Simulation summary

When the gas-phase reaction Cu(dmap)2 → Cu(CH3N(CH3)CH2CHO)(dmap) + CH3 (dmap: 1-dimethylamino-2-propoxide) is calculated with rev-vdW-DF2//PBE0-D3(BJ) (remark: not checked against measurements; a species has a lower, rearranged form), the ΔHr(T = 298 K) is 262.8 kJ mol⁻¹.

We ran CCSD(T)//PBE0-D3(BJ) on the gas-phase reaction Ge2H6 + HF → GeH3F + GeH4 (remark: not checked against measurements) and found that its 298 K reaction enthalpy is -16.9 kJ mol⁻¹.